DFT results

OsHI₆ (space group C2/m), under an applied pressure of 2 GPa by optB88-vdW => average DOS within approximately ±0.4 eV of the Fermi level 0.942 states/eV per atom
FeSi-type cobalt monosilicide, +3% strain along the [111] axis, no transverse cell relaxation by GFN1-xTB (tight binding) => min. optical phonon freq. at Γ (imag. as negative) 152.2 cm-1